Simulation summary

Crystal, Symmetry, Functional, Result
LiAm(CO3)2, "C2/c, no. 15", DFT (r2SCAN), distance between the nearest carbon and oxygen atoms 1.27 Å; distance between the nearest lithium and oxygen atoms 1.86 Å; distance between the nearest americium and oxygen atoms 2.49 Å
BaAg4As3, "P4/mmm, no. 123", DFT (r2SCAN), "ε″ (interband, 3 eV) 11; ε″ (interband, 5 eV) 7.0"
C8H9N5O2S, "P-1, no. 2", r2SCAN+rVV10 shifted to the HSE06 gap, optical absorption edge at 1 μm⁻¹ (direct transitions only) 4.69 eV; calculated optical absorption onset relative to E_g 0.01 eV; optical absorption edge at 10 μm⁻¹ (direct transitions only) 4.80 eV; direct contribution to the absorption coefficient at 589 nm 0.00 per μm; ideal solar conversion efficiency of a 0.5 micron thick PV cell without phonon-assisted absorption 0.0 %
YPtGe, "Pnma, no. 62", DFT (r2SCAN), modulus of rigidity (G) 60.1 GPa; Young modulus 156 GPa; Poisson ratio 0.30; mass per unit volume 10.2 g/cm^3; bulk modulus B 129 GPa; universal anisotropy index (5G_V/G_R + K_V/K_R − 6) 0.31
Ni3Pt, Imm2, DFT (r2SCAN), Ni 3d contribution to N(E_F) in states per eV per Ni atom 1.04; Pt 5d contribution to N(E_F) in states per eV per Pt atom 0.50
LaNi5B2, "Immm, no. 71", DFT (r2SCAN), distance between the nearest nickel and boron atoms 1.99 Å; distance between the nearest lanthanum and boron atoms 2.95 Å
YAgIn3, "I4mm, no. 107", DFT (r2SCAN), average partial charge on yttrium by Bader partitioning 1.66 e; average partial charge on silver by Bader partitioning -0.90 e; average partial charge on indium by Bader partitioning -0.25 e
PbBi2Po2S2, "R-3m, no. 166", r2SCAN+rVV10, electron effective mass m_n* (density of states) 0.082 mₑ; CB effective density of states at 300 K 5.9e+17 cm⁻³; energy separation to the next conduction band 1.00 eV; hole effective mass m_h* 0.17 mₑ; density of states effective mass of holes 0.15 mₑ; valence band effective density of states N_v at 300 K 1.5e+18 cm⁻³
C8H5FeNO2, P212121, r2SCAN+rVV10, electron effective mass m_n* (density of states) 5.7 mₑ; CB effective density of states at 300 K 3.4e+20 cm⁻³; energy separation to the next conduction band 0.00 eV; density of states effective mass of holes 22 mₑ; valence band effective density of states N_v at 300 K 2.7e+21 cm⁻³; valence-band separation E_v1 − E_v2 0.00 eV
Ni2MnIn, "Fm-3m, no. 225", DFT (r2SCAN), DOS at E_F 0.83 per eV per atom
MgF2·2H2O, "C2/m, no. 12", r2SCAN+rVV10, n(O 2p) per atom summed over filled states 5.1; VBM-referenced center of mass of the occupied O 2p partial DOS -3.19 eV; n(H 1s) per atom summed over filled states 0.3; VBM-referenced center of mass of the occupied H 1s partial DOS -6.35 eV; n(F 2p) per atom summed over filled states 5.8; VBM-referenced center of mass of the occupied F 2p partial DOS -2.51 eV
Ag2As2O7, "C2/c, no. 15", DFT (r2SCAN), hole effective mass along the c axis 1.5 mₑ; b-axis hole effective mass 4.9 mₑ
AgUCl6, "C2/m, no. 12", r2SCAN+rVV10 shifted to the HSE06 gap, long-wavelength index of refraction 2.03; electronic contribution to the dielectric constant 4.12; n(589 nm) 2.18; optical anisotropy Δn in the long-wavelength limit 0.146; optical anisotropy Δn (589 nm) 0.270; optical absorption edge at 1 μm⁻¹ (direct transitions only) 2.55 eV
K3NiH5, P4/mbm, DFT (r2SCAN), enthalpy of formation -0.26 eV per atom
Ca2Pd3InGe4, "P-4m2, no. 115", DFT (r2SCAN), "ε″ (interband, 0.5 eV) 76; ε″ (interband, 0.75 eV) 39; ε″ (interband, 1 eV) 25; ε″ (interband, 1.25 eV) 20; ε″ (interband, 1.5 eV) 16; ε″ (interband, 2 eV) 9.7"
NaCd2MnBr8, P2/m, r2SCAN+U+rVV10, formation energy relative to the convex hull 76 meV/atom; mass per unit volume 4.62 g/cm^3